Calculated properties

## ZnNi5 (P6/mmm, no. 191)
DFT-PBEsol results
net spin moment: 0.21 μB per atom

## MgCd2Hg2S5 (R3m, no. 160), 4 GPa
DFT-PBEsol results
average volume per atom: 23.2 A^3/atom